Calculated properties

Within r²SCAN, Ga5Sc4Sr (P4/mmm, tetragonal) is found to have an E_f of -0.58 eV atom⁻¹.
Within r²SCAN+D3(BJ), ZrP2O6H2 (P-3m1, trigonal) (-1.6% equibiaxial strain in (0001)) (remark: doubtful) is found to have a me* of 1.22 m_0.
Within r²SCAN, Cu2AuGeTe4 (I-42m, tetragonal) (+3% equibiaxial strain in (001)) is found to have a mean density of states in a window of roughly ±0.2 eV centred on EF of 0.505 states/eV per atom, a ΔE vs. the undeformed cell of 7.989 meV atom⁻¹ and an average in-plane stress (tensile positive) of 1.542 GPa.
Within RPA@PBEsol, CuNi3O (Pm-3m, cubic) (remark: doubtful: it includes the strain energy of another functional's geometry) is found to have an E_f of -0.13 eV atom⁻¹.
C13H11Br2N2Sb (Cm) was studied in HSE06, where its theoretical band gap equals 2.99 eV.
fcc Ag was studied in LAK, where its mean density of states in a window of roughly ±0.2 eV centred on EF equals 0.275 states/eV per atom and its average Fermi velocity equals 14.41 10⁵ m/s.
Within SevenNet-0 (machine-learned potential), Al2SSe2 (I41md, tetragonal) (under uniaxial strain of -1.2% in the [110] direction) is found to have an average volume per atom of 27.8 Å³ per atom.
Ag2Cu2Rh3 (Amm2, orthorhombic) was studied in PBEsol, where its average volume per atom equals 13.9 Å³ per atom.
chalcopyrite SnCdAs2 (+3% equibiaxial strain in (001)) was studied in PBEsol, where its average volume per atom equals 28.6 Å³ per atom.
NiAg2Mn2O6 (R3) was studied in TM (remark: doubtful: it includes the strain energy of another functional's geometry), where its E_f equals -1.19 eV atom⁻¹.
Cu4Ni3Co (Cmm2, orthorhombic) was studied in r²SCAN+rVV10, where its net magnetic moment μ equals 0.44 Bohr magnetons per atom.
Within r²SCAN, LiCu2F6 (P321) is found to have an E_f of -2.05 eV atom⁻¹.
Within r²SCAN, SrCaNi4F12 (C2/m) (+1% biaxial strain in the (001) plane) is found to have a net magnetic moment μ of 0.44 Bohr magnetons per atom.
Within HSE06, Pt5Li (P4/mmm) (on the lattice of Pt5Cu) is found to have a B0 of 134 GPa.
PdMnFe2 (Fm-3m, cubic) (20 GPa) was studied in HSE06, where its net magnetic moment μ equals 2.52 Bohr magnetons per atom.
V2YKO7 (P4/mmm, tetragonal) was studied in r²SCAN, where its maximum local spin moment equals 0.000 Bohr magnetons.